crystal; symmetry; system; method; remark; e²qQ/h (⁹¹Zr) [MHz]; η; spin density integrated over the atom's Voronoi cell [electrons]; spin-up minus spin-down s occupation in the atom's PAW sphere [electrons]; p-projected spin magnetization within the atom's PAW sphere [electrons]; d contribution to the site's PAW-sphere spin magnetisation [electrons]
monoclinic ZrO2; P21/c; Mg on Zr's site next to Ti on Zr's site, charge -1, spin 1/2, about C1 symmetry, nucleus: Zr with 7 O at 2.03 to 2.26 Å, 2.21 Å from the atom with the most spin; hybrid DFT (HSE06); this charge is never the stable one; 19.5; 0.59; -0.012; -0.002; -0.001; -0.009